First-principles data

crystal, system, theory, remark, result
bare amorphous InGaZnO4 substrate, "Cl atom (bonded to Zr, and to Zn of the surface) of intact adsorbed ZrCl4, at a coverage of 0.86/nm²", PBEsol ΔSCF on r2SCAN+rVV10 geometries, "not checked against measurements; one small patch, and a learned potential made the glass", core-level Cl 2p3/2 binding-energy shift (relative to Cl bonded to Zr in gaseous ZrCl4) -1.11 eV
hydroxylated monoclinic HfO2 (-111) facet with 2.3 terminal OH and 2.3 μ-OH groups per nm², "Cl atom (in ClMoO2; bonded to Mo) of the adsorbed product of the step O-H* + MoO2Cl2 → O-MoO2Cl* + HCl, at a coverage of 0.76/nm²", r2SCAN ΔSCF on r2SCAN+rVV10 geometries, not checked against measurements; the product may have lower forms, core-level Cl 2p3/2 binding-energy shift (relative to Cl bonded to Mo in gaseous MoO2Cl2) -2.14 eV; initial-state part of the Cl 2p3/2 shift (relative to Cl bonded to Mo in gaseous MoO2Cl2) -0.87 eV; final-state (screening) part of the Cl 2p3/2 shift (relative to Cl bonded to Mo in gaseous MoO2Cl2) -1.27 eV
β-Si3N4(0001) with 6.0 NH2 and 6.0 NH per nm², "Cl atom (bonded to Ta) of intact adsorbed TaCl5, coverage 0.67 per nm²", r2SCAN ΔSCF on r2SCAN+rVV10 geometries, not checked against measurements; a bond of the surface opens, "core-level Cl 2p3/2 binding-energy shift (relative to Cl bonded to Ta in gaseous TaCl5, 2.27 Å from its heavy neighbour) -4.81 eV; initial-state part of the Cl 2p3/2 shift (relative to Cl bonded to Ta in gaseous TaCl5, 2.27 Å from its heavy neighbour) -3.76 eV; final-state (screening) part of the Cl 2p3/2 shift (relative to Cl bonded to Ta in gaseous TaCl5, 2.27 Å from its heavy neighbour) -1.05 eV"
"dried amorphous SiO2, with strained, exposed Si and 1.4 free OH per nm²", "Cl atom (in Cl3Si; bonded to Si; accepting an H bond from O; one of 3 alike) of reacted SiCl4 (split into Cl3Si (on O) and Cl (on Si)), coverage 0.69 per nm²", HSE06 ΔSCF on r2SCAN+rVV10 geometries, "not checked against measurements; one small patch, and a learned potential made the glass; the surface is metastable, as it has a lower form; other products may be lower", core-level Cl 2p3/2 binding-energy shift (relative to Cl bonded to Si in gaseous SiCl4) -0.56 eV
Mo(110) with one threefold-site O atom per two top-layer Mo atoms (2×1 periodicity), "Cl atom (bonded to 3 Mo of the surface) of reacted SiCl4 (split into Cl3Si (on O) and Cl (on Mo)), at a coverage of 0.89/nm²", RPBE ΔSCF on r2SCAN+rVV10 geometries, not checked against measurements; other products may be lower, "core-level Cl 2p3/2 binding-energy shift (relative to Cl bonded to Si in gaseous SiCl4, after adding the adsorbate-free surface's work function) -2.58 eV"
bare Rh(111), "Cl atom (bonded to Si) of intact adsorbed SiCl2, coverage 1.01 per nm²", PBEsol ΔSCF on r2SCAN+rVV10 geometries, "not checked against measurements; at best metastable, as a reacted form is lower", "core-level Cl 2p3/2 binding-energy shift (relative to Cl bonded to Si in gaseous SiCl2, after adding the adsorbate-free surface's work function) -2.06 eV"
clean W(110), "Cl atom (in Cl3W; bonded to W, and to W of the surface) of reacted WCl5 (split into Cl3W (on W) and 2 × Cl (on W)), at a coverage of 0.88/nm²", r2SCAN ΔSCF on r2SCAN+rVV10 geometries, not checked against measurements; other products may be lower, "core-level Cl 2p3/2 binding-energy shift (relative to Cl bonded to H in gaseous HCl, after adding the adsorbate-free surface's work function) -3.43 eV; initial-state part of the Cl 2p3/2 shift (relative to Cl bonded to H in gaseous HCl, after adding the adsorbate-free surface's work function) 0.88 eV; final-state (screening) part of the Cl 2p3/2 shift (relative to Cl bonded to H in gaseous HCl, after adding the adsorbate-free surface's work function) -4.31 eV"
clean Cu(111), "Cl atom (bonded to Ta, and to Cu of the surface; one of 4 alike) of intact adsorbed TaCl5, at a coverage of 1.14/nm²", r2SCAN ΔSCF on r2SCAN+rVV10 geometries, not checked against measurements, "core-level Cl 2p3/2 binding-energy shift (relative to Cl bonded to Ta in gaseous TaCl5, 2.32 Å from its heavy neighbour, after adding the adsorbate-free surface's work function) -1.96 eV; initial-state part of the Cl 2p3/2 shift (relative to Cl bonded to Ta in gaseous TaCl5, 2.32 Å from its heavy neighbour, after adding the adsorbate-free surface's work function) 0.52 eV; final-state (screening) part of the Cl 2p3/2 shift (relative to Cl bonded to Ta in gaseous TaCl5, 2.32 Å from its heavy neighbour, after adding the adsorbate-free surface's work function) -2.48 eV"
"H/Si(110) (1 ML, one H on each top Si)", "Cl atom (in Cl2HMoO2; bonded to Mo; one of 2 alike) of reacted MoO2Cl2 (turned into Cl2HMoO2 (with H from the slab, on Si)), at a coverage of 0.80/nm²", r2SCAN ΔSCF on r2SCAN+rVV10 geometries, "not checked against measurements; other products may be lower; less sure, as electrons probably drifted into a level that the hole pulls down; a charge-transfer final state, so the main line may lie higher", core-level Cl 2p3/2 binding-energy shift (relative to Cl bonded to Mo in gaseous MoO2Cl2) -3.33 eV; final-state (screening) part of the Cl 2p3/2 shift (relative to Cl bonded to Mo in gaseous MoO2Cl2) -2.08 eV
amorphous Al2O3 with 7.2 F atoms/nm², "Cl atom (bonded to B, and to Al of the surface; Cl-B 2.08 Å, Cl-surface Al 2.25 Å) of intact adsorbed BCl3, at a coverage of 0.90/nm²", PBEsol ΔSCF on r2SCAN+rVV10 geometries, "not checked against measurements; one small patch, and a learned potential made the glass; the surface is metastable, as it has a lower form; partly dissociated, with a bond stretched by over 18%; at best metastable, as a reacted form is lower; a bond of the surface opens", core-level Cl 2p3/2 binding-energy shift (relative to Cl bonded to B in gaseous BCl3) -0.71 eV
bare (110) face of RuAl, "Cl atom (in Cl4Mo; bonded to Mo, and to Al and Ru of the surface) of reacted MoCl5 (split into Cl4Mo (on Al and Ru) and Cl (on Al and Ru)), at a coverage of 1.00/nm²", PBEsol ΔSCF on r2SCAN+rVV10 geometries, not checked against measurements; other products may be lower, "core-level Cl 2p3/2 binding-energy shift (relative to Cl bonded to H in gaseous HCl, after adding the adsorbate-free surface's work function) -3.75 eV"
clean Ru(0001), "Cl atom (in AlCl2; bonded to Al, and to Ru of the surface) of reacted AlCl3 (split into AlCl2 (on Ru) and Cl (on Ru)), at a coverage of 0.99/nm²", r2SCAN ΔSCF on r2SCAN+rVV10 geometries, not checked against measurements; other products may be lower, "core-level Cl 2p3/2 binding-energy shift (relative to Cl bonded to Al in gaseous AlCl3, after adding the adsorbate-free surface's work function) -2.85 eV; initial-state part of the Cl 2p3/2 shift (relative to Cl bonded to Al in gaseous AlCl3, after adding the adsorbate-free surface's work function) 0.25 eV; final-state (screening) part of the Cl 2p3/2 shift (relative to Cl bonded to Al in gaseous AlCl3, after adding the adsorbate-free surface's work function) -3.10 eV"
"Ir(111), with a quarter layer of O in fcc hollows (2×2)", "Cl atom (bonded to Cl, and to Ir of the surface) of intact adsorbed Cl2, coverage 0.98 per nm²", RPBE ΔSCF on r2SCAN+rVV10 geometries, "not checked against measurements; at best metastable, as a reacted form is lower", "core-level Cl 2p3/2 binding-energy shift (relative to Cl bonded to Cl in gaseous Cl2, after adding the adsorbate-free surface's work function) -4.04 eV"
clean Al(111), "Cl atom (in Cl2MoO; bonded to Mo) of the adsorbed product of the step MoO2Cl2 → MoOCl2* + O*, at a coverage of 0.91/nm²", PBEsol ΔSCF on r2SCAN+rVV10 geometries, not checked against measurements; the product may have lower forms, "core-level Cl 2p3/2 binding-energy shift (relative to Cl bonded to Mo in gaseous MoO2Cl2, after adding the adsorbate-free surface's work function) -4.32 eV"
clean CoSi2(111) surface with Si–Co–Si trilayer termination, "Cl atom (bonded to Al, and to Si of the surface; one of 2 alike) of intact adsorbed AlCl3, at a coverage of 0.91/nm²", RPBE ΔSCF on r2SCAN+rVV10 geometries, not checked against measurements, "core-level Cl 2p3/2 binding-energy shift (relative to Cl bonded to Al in gaseous AlCl3, after adding the adsorbate-free surface's work function) -2.25 eV"
bare (110) face of NiAl, "Cl atom (bonded to Si) of intact adsorbed SiH3Cl, at a coverage of 1.08/nm²", RPBE ΔSCF on r2SCAN+rVV10 geometries, "not checked against measurements; partly dissociated, with a bond stretched by over 18%; at best metastable, as a reacted form is lower", "core-level Cl 2p3/2 binding-energy shift (relative to Cl bonded to Si in gaseous SiH3Cl, after adding the adsorbate-free surface's work function) -2.56 eV"